At the r2SCAN+rVV10 level, the reaction B-N + NH3 → B-NH2 + H-N of one molecule with one B-N bond in amorphous SiBCN with 8% H (modelled as Si28B24N54C8H10) (at one 1.58 Å bond picked as typical, with the attacked B bonded to 3 N, and the leaving N to 3 B and 1 Si at angles of 103°, 106° and 136° to the bond, in the product) (remark: the glass is a bond-switching model; other bonds change too) shows a distance of the departing nitrogen atom from the attacked boron atom of 2.68 Å, a distance from the molecule-derived N to the attacked B site of 1.52 Å, an internuclear distance r from the transferred H to the N of the attacking molecule of 2.15 Å and a distance between the leaving N and the transferred H of 1.01 Å.